Ga2O3 in the amorphous state, Ga atom (bonded to 4 O; 3.69 Å from the defect) at interstitial H (charge +1; as a hydroxyl; nearest metals Ga at 2.5 Å, Ga at 2.5 Å, Ga at 2.8 Å, Ga at 2.9 Å and Ga at 3.2 Å) by LAK on r²SCAN geometries (remark: such values missed their lab check; a learned potential made the glass; includes a lasting rearrangement of the glass) => C_Q(⁷¹Ga) 18.8 MHz
trigonal ditantalum carbide (Ta2C) (P-3m1, #164), chlorine trapped by the tantalum vacancy by RPBE on rescaled r²SCAN geometries (remark: not checked against measurements; the lowest interstitial has a host atom off its site, which may take a high barrier to reach; in the undisturbed crystal it would dissolve less, bind to vacancies more strongly and perhaps move faster) => log₁₀(N_vac/N_host) for a trapped Cl fraction of 0.5 at T = 100 °C -77.1, log₁₀(N_vac/N_host) for a trapped Cl fraction of 0.5 at T = 400 °C -42.5, log₁₀(N_vac/N_host) for a trapped Cl fraction of 0.5 at T = 800 °C -26.5
the gas-phase abstraction Co(tmeda)Cl2 + NH2 → Co(CH3N(CH2)CH2CH2N(CH3)CH3)Cl2 + NH3, tmeda: tetramethylethylenediamine by r²SCAN-D4//ωB97X-D3(BJ) (remark: the same calculation in ωB97M-V missed its lab check on activation energies) => transition-state enthalpy relative to the separated reactants at 298 K for the triplet pathway 0.8 kJ/mol
reaction AlFI3* → AlFI2* + I* on Al-terminated D023-ZrAl3(110) by rev-vdW-DF2 => Al–I distance in the transition state, breaking bond 2.70 Å, magnitude of the imaginary frequency at the transition state in the rigid-slab approximation 66 cm-1, q_Bader(ads) at the TS -1.01 e, ΔE_ZPE‡ for the forward reaction -0.02 eV
Si dangling bond with three Si back-bonds in the near-interface region of Si(001) covered by HfO2, 0.7 Å into the Si from interface 2, the lower (001) face of Si against HfO2, total charge -1, reaction: Si-H + H in a bond of the channel → bare Si + H2 by r²SCAN + transition-state theory with a kT/h prefactor (remark: one path at one site in one model; only one step of a longer route, starting from an intermediate; the same calculation in HSE06 missed its lab check) => log10 of the zero-point-energy-corrected forward reaction frequency in Hz (s⁻¹) at 125 °C 2.0, log10 of the zero-point-energy-corrected forward reaction frequency in Hz (s⁻¹) at 400 °C 6.7
hydroxylated α-Al2O3(0001), with 15.3 bridging OH per nm², band of the bend of OH bonded to three Al (the higher in wavenumber of 2 such; one mode per cell) at the reacting site after the step O-SiMe3* + AlMe3 → O-AlMe2* + SiMe4 (earlier: SiMe3(NMe2) binds at O-H and loses NMe2 as HNMe2), 1.4 nm² cell by DFT-PBEsol (remark: not checked against measurements; the product may have lower forms; rough, from few k-points) => per-cell infrared absorption intensity summed over x and y in the surface plane 130 km/mol
the aqueous cleavage of the Si-N bond of Si(NH2)2(OH)-N(SiH3)2 (a cluster model of silicon nitride) by water (helped by NH3), 3 further explicit waters, etchant at 1 mol/L, associative path by PBE0-D3(BJ)/SMD//B3LYP-D4 (remark: this method missed its lab check) => G(reactant complex) − G(separated reactants) at 25 °C 12.4 kJ/mol, G(TS1) − ΣG(isolated reactants) at 25 °C (Si–O bond formation and 2 H transfers) 51.5 kJ/mol, Gibbs free energy of the intermediate (adduct) relative to the separated reactants at 25 °C 8.3 kJ/mol, ΔG_TS2 relative to the free reactants (Si-N breaking, T = 25 °C) 66.4 kJ/mol, G_rel of the product complex (25 °C, reference: infinitely separated reactants) -18.3 kJ/mol
step CH3CH2I* → C2H5* + I* on hfac-precovered Ru(0001) (1.3 hfac/nm²), 1.59 nm² cell, hfac: hexafluoroacetylacetonate by optB88-vdW//rev-vdW-DF2 (remark: the same calculation in rev-vdW-DF2 missed its lab check on clean surfaces' barriers; any barrier to entering the layer is left out; further bonds break past the saddle) => TS energy vs. gas-phase reactant -1.54 eV